DFT results

When the neutral P self-interstitial (P(i)) in Ga3PAs2 (Pm) (vs. pure elements, 24 atoms/cell) is calculated with SCAN (remark: doubtful: it includes the strain energy of another functional's geometry), the formation enthalpy is 3.57 eV.